formula & space group & system & functional & remark & result \\
\hline
diamond cubic Si & Fd-3m & Au on Si's site next to Sb on Si's site, net spin 2 μB at charge 0 and 1 μB at charge -1 & HSE06 hybrid DFT & the spin is unsure; such values missed their lab check & luminescence band width at 0 K for capture of an electron by the defect with charge 0 0.10 eV; photoluminescence linewidth at 0 K for recombination of a valence-band hole with the defect in charge state -1 0.11 eV \\
monoclinic HfO2 & P21/c & Sc on Hf's site next to interstitial H, net spin 1 μB at charge -1 and 0 μB at charge -2 & HISS & one charge is never the lowest (negative U); the pair isn't bound at some charges; one vibration describes it poorly; the host also self-traps holes; such values missed their lab check & photoluminescence linewidth at 0 K for recombination of a valence-band hole with the defect in charge state -2 0.54 eV \\
β-Si3N4 & - & defect pair of a Si-on-N antisite and a missing N atom (Si(N)–v(N)), N sites: CN = 3 to Si, d_avg = 1.73 Å, and CN = 3 to Si, d_avg = 1.74 Å, M = 0 μB (q = +2), 1 μB (q = +1), metastable at q = +1 & HSE06 hybrid DFT & such values missed their lab check & luminescence band width at 0 K for capture of an electron by the defect with charge +2 0.53 eV; photoluminescence linewidth at 0 K for recombination of a valence-band hole with the defect in charge state +1 0.54 eV \\